r2SCAN on HSE06 geometries predicts that a vacancy of Si next to interstitial Li in α-quartz SiO2 in P3221 (charge -2, spin 1/2, about C1 symmetry, nucleus: O with 2 Si at 1.60 to 1.65 Å, 4.83 Å from the atom with the most spin) (remark: HSE06, which gave the structure, may spread the hole too far; in a test radical the isotropic part was over 25% off the all-electron value) has an isotropic ¹⁷O hyperfine coupling a of -5.18 MHz and an axial ¹⁷O hyperfine coupling b (A∥ = a + 2b) of -2.60 MHz.